Q: What does SOGGA give for Nb1 S6 Sn2 (C2/m, no. 12) (+3% uniaxial strain along [001])?
A: The D(E) averaged from about 0.2 eV below to about 0.2 eV above E$_F$ is 0.208 states/eV per atom.

Task: estimate the DFT-LDA result for Ne (neon) (Fm$\bar{3}$m, no. 225) (at 4.5 GPa).
Answer: m$_e$* 0.71 mₑ
Measurements on Ne (solid, Fm-3m) at ambient pressure find an electron mass of 0.5 m_e (from Wannier series of CH3I impurity, impurity exciton spectra).